DFT results

compound  system  method  remark  result
Cl added to a regular As-As bond near the interface of Al2O3 on the As-terminated (001) face of In0.5Ga0.5As  1.2 Å into the In0.5Ga0.5As from interface 1, the upper As-terminated (001) face of In0.5Ga0.5As against Al2O3  hybrid DFT (HSE06)  one site in one model; one charge is only metastable; the passivant doesn't stay bonded at the defect; includes a wider rearrangement of the stack; this method missed its lab check  ε(+2/0) − E_VBM, In0.5Ga0.5As -0.43 eV; ε(+1/0) − E_VBM, In0.5Ga0.5As -0.61 eV
In vacancy near the interface of pseudomorphic In0.5Ga0.5As on InP(001)  2.2 Å into the In0.5Ga0.5As from interface 1, at a site bonded to 4 As  HISS  one site in one model; a metastable level in HSE06; the defect moves or rebonds away from this site; not converged with the cell's size; a broken-symmetry spin state; the same calculation in HSE06 missed its lab check  ε(0/-1) − E_VBM, In0.5Ga0.5As 0.60 eV